At the HSE level, Si on C's site near the interface of SiO2 on the polar faces of 4H-SiC (0.4 Å into the 4H-SiC from interface 2, the C face, (000-1), of 4H-SiC against SiO2, at a site bonded to 4 Si) (remark: one site in one model; this method missed its lab check) shows an Et − Ev (+1/0), 4H-SiC of 0.37 eV, a +1/0 charge-transition level with respect to the 4H-SiC CBM, positive below it of 2.76 eV, a +1/0 trap level above the valence band edge of amorphous SiO2 of 2.72 eV and a trap level (+1/0) below EC of a-SiO2 of 4.75 eV.